Compound  System  Functional  Remark  Average initial-state O 1s BE shift vs. the same atoms in the defect-free cell [eV]
amorphous In-Ga-O with In:Ga = 1:2  12 O atoms (those within 4 Å of the defect) at interstitial H (charge -1; as H on metal; nearest metals Ga at 1.5 Å, Ga at 1.9 Å, Ga at 2.8 Å, In at 3.0 Å and Ga at 3.1 Å)  r2SCAN  not checked against measurements; a learned potential made the glass; usually not the lowest form at this charge; without the cell's charged background, about 0.2 eV higher per unit of positive charge  -0.02
a-InGaZnO (In:Ga:Zn = 2:1:3)  13 O atoms (those within 4 Å of the defect) at an O vacancy holding one H (charge -1; as H on metal; the missing O was bonded to 2 In, 1 Ga and 1 Zn; nearest metals In at 2.0 Å, In at 2.2 Å, Zn at 2.5 Å, Ga at 3.0 Å and Zn at 3.1 Å)  r2SCAN  not checked against measurements; a learned potential made the glass; metals trap two of the electrons, and in HSE06 such forms are almost never as stable as charge +1; without the cell's charged background, about 0.2 eV higher per unit of positive charge  -0.02
amorphous In-Ga-O with In:Ga = 1:1  14 O atoms (those within 4 Å of the defect) at interstitial H (charge -1; as H on metal; nearest metals In at 1.8 Å, In at 2.2 Å, In at 2.5 Å, Ga at 3.0 Å and Ga at 3.2 Å)  r2SCAN  not checked against measurements; a learned potential made the glass; usually not the lowest form at this charge; without the cell's charged background, about 0.2 eV higher per unit of positive charge  -0.15
a-InGaZnO (In:Ga:Zn = 2:1:1)  12 O atoms (those within 4 Å of the defect) at an O vacancy holding one H (charge +1; as H on metal; the missing O was bonded to 3 In and 1 Zn; nearest metals In at 2.0 Å, Zn at 2.0 Å, In at 2.3 Å, In at 2.4 Å and Ga at 3.2 Å)  r2SCAN  not checked against measurements; a learned potential made the glass; without the cell's charged background, about 0.2 eV higher per unit of positive charge  0.24
amorphous In-Zn-O with In:Zn = 1:2  13 O atoms (those within 4 Å of the defect) at interstitial H (charge -1; as H on metal; nearest metals Zn at 1.7 Å, Zn at 2.0 Å, In at 2.0 Å, In at 2.8 Å and Zn at 3.3 Å)  r2SCAN  not checked against measurements; a learned potential made the glass; it may ionize in a larger cell; usually not the lowest form at this charge; without the cell's charged background, about 0.2 eV higher per unit of positive charge  -0.23
amorphous Ga-Zn-O with Ga:Zn = 5:1  13 non-hydroxyl O atoms (those within 4 Å of the defect) at interstitial H (charge -1; as a hydroxyl; nearest metals Ga at 2.5 Å, Ga at 2.5 Å, Ga at 2.5 Å, Zn at 2.6 Å and Ga at 3.2 Å)  r2SCAN  not checked against measurements; a learned potential made the glass; metals trap two of the electrons; without the cell's charged background, about 0.2 eV higher per unit of positive charge  -0.08
a-InGaZnO (In:Ga:Zn = 1:3:6)  13 non-hydroxyl O atoms (those within 4 Å of the defect) at interstitial H (charge -1; as a hydroxyl; nearest metals Ga at 2.3 Å, Zn at 2.3 Å, Zn at 2.6 Å, Zn at 2.7 Å and Zn at 2.8 Å)  r2SCAN  not checked against measurements; a learned potential made the glass; metals trap two of the electrons, and in HSE06 such forms are almost never as stable as charge +1; without the cell's charged background, about 0.2 eV higher per unit of positive charge  -0.11
amorphous In-Ga oxide (In:Ga = 2:1)  12 O atoms (those within 4 Å of the defect) at interstitial H (charge -1; as H on metal; nearest metals In at 1.8 Å, In at 2.0 Å, Ga at 2.7 Å, In at 3.5 Å and In at 3.6 Å)  r2SCAN  not checked against measurements; a learned potential made the glass; usually not the lowest form at this charge; includes a lasting rearrangement of the glass; without the cell's charged background, about 0.2 eV higher per unit of positive charge  -0.08